DFT results

According to HSE06@PBE, a (010)-oriented surface of alpha-lead fluoride (Pnma, No. 62) (3.9 Å film) has a calculated smallest direct gap of 5.888 eV. Measurements on bulk PbF2 (CaF2 type, Fm-3m) find a band gap of 5.0 eV (approximate).
According to LDA, a (11-20)-oriented surface of TiWN (P3m1, No. 156) (4.5 Å film) has a N(E) within ~0.2 eV of E_F of 0.663 states/eV per atom.
At the SevenNet-0+D3(BJ) (machine-learned potential) level, a Zn_Al center (site 4 of 5) in GaAl5As6 (P3m1, No. 156) (1 in 15) shows a substitution energy E_sub of 0.50 eV.
At the GGA-PBE level, a Pd_Si× center (site 2 of 2) in palladium silicide (Pd2Si) (P31m, No. 157) (27-atom cell) shows a N(E) within ~0.4 eV of E_F of 0.401 states/eV per atom.
At the rVV10 level, a Fe_Mo center in MoNbTe4 (P-6m2, No. 187) (1 in 4) shows an a of 3.684 angstrom, a c lattice constant of 13.84 angstrom, a doped-site bond distance d_avg, averaged over the 6 nearest neighbours of 2.690 angstrom and a ΔV_atom/V_atom of -0.618 %.
According to GGA-PBEsol, LaY2AlO6 (Cmc21, No. 36) has a ΔH_f of -3.52 eV atom⁻¹.
According to GGA-PBEsol, the (010) surface of In3GaP4 (Cm) (6.1 Å film) has an ionisation energy of 5.53 eV.
At the HSE06@PBE level, a (010)-oriented surface of MgZn2Se3 (Imm2, No. 44) (18.3 Å film) shows an electron affinity χ of 3.82 eV.
According to GGA-PBEsol, a (100)-oriented surface of YCuAs2 (P4/nmm, No. 129) (5.8 Å film) (remark: doubtful) has a N(E) within ~0.2 eV of E_F of 0.429 states/eV per atom.
At the PW91 level, a v_Ti× center in O3-NaTiO2 (R-3m, No. 166) (28-atom cell) shows a N(E) within ~0.4 eV of E_F of 0.275 states/eV per atom, a near-E_F spin polarization of 50.14 % and a largest on-site spin moment of 0.404 μB.
At the GGA-PBEsol level, a (11-20)-oriented surface of bismuth antimonide (BiSb) (R3m, No. 160) (11.1 Å film) (remark: doubtful: the gap is so narrow that the bands may be crossed or inverted) shows a calculated smallest direct gap of 0.243 eV.
At the GGA-PBE level, a (110)-oriented surface of cesium lithium chromate (CsLiCrO4) (F-43m, No. 216) (11.6 Å film) (remark: doubtful) shows a surface energy per unit area of 0.24 J m-2.
At the GGA-PBEsol level, a (001)-oriented surface of orthorhombic calcium fluoride (7.0 Å film) shows a surface energy per unit area of 0.49 J m-2. Experimentally, CaF2 (phase not stated) has a surface energy of 0.45 J/m² (78 K).
At the GGA-PBEsol level, the (100) surface of T′-La2CuO4 (I4/mmm) (4.0 Å film) (remark: doubtful: it includes the strain energy of another functional's geometry) shows a surface energy per unit area of 1.16 J m-2.
According to PET-OMAD-S (machine-learned potential), a (100)-oriented surface of Au3CuSn4 (C2/m, No. 12) (10.8 Å film) has a surface energy per unit area of 0.95 J m-2.
According to GGA-PBEsol, Sr2SnZrO6 (I4/m) has a ΔH_f of -2.88 eV atom⁻¹.
At the GGA-PBE level, a (001)-oriented surface of rock salt titanium nitride (18.9 Å film) (remark: doubtful: it includes the strain energy of another functional's geometry) shows a surface energy per unit area of 1.29 J m-2.
According to r²SCAN, a (0001)-oriented surface of MoRu3 (P63/mmc, No. 194) (6.5 Å film) has a calculated bandgap energy of 0.00 eV.
According to r²SCAN, the (001) surface of anhydrite (CaSO4) (Cmcm) (10.5 Å film) has a calculated smallest direct gap of 6.922 eV.
At the GGA-PBE level, a sheet of WSSe (P-3m1) (4 layers) shows an ionisation energy of 4.40 eV.
At the revPBE level, a (111)-oriented surface of face-centered cubic ruthenium (13.0 Å film) (remark: doubtful: it includes the strain energy of another functional's geometry) shows a surface energy per unit area of 2.18 J m-2.
At the GGA-PBEsol level, S substituting for P (next to 1 Al and 3 B) in Al3B2P5 (Cm) (1 in 15) (remark: doubtful: the moment doesn't fit the electron count, so bands are partly filled on this k-mesh) shows a total spin magnetic moment of the cell of 0.666 μB and a largest on-site spin moment of 0.065 μB.
According to GGA-PBEsol, a (110)-oriented surface of PtPdSi (F-43m, No. 216) (10.1 Å film) has a N(E) within ~0.2 eV of E_F of 0.398 states/eV per atom.
According to LDA, a Hf_Ge center in germanium nitride (Ge3N4) (I-43d, No. 220) (1 in 12) (remark: doubtful: it includes the strain energy of another functional's geometry) has a substitution energy E_sub of -2.77 eV.